Calculated properties

When Pd4Ni3 intermetallic [R-3m] (AFM, alternating (11-20) planes) is calculated with PBEsol, the mass density is 11.03 g/cm³ and the average distance from each atom to its closest neighbor is 2.518 angstrom.